Simulation summary

compound	symmetry	theory	volume [Å3/atom]
tetragonal hafnium disulfide	I4$_1$/amd, No. 141	r2SCAN+rVV10	23.0
Pb2O(SeO3)	C2/m	r2SCAN+rVV10	17.6
hexagonal Au$_2$Ta	P6/mmm, No. 191	r2SCAN	17.1
CuZnTeI	Pmm2	PBE	29.4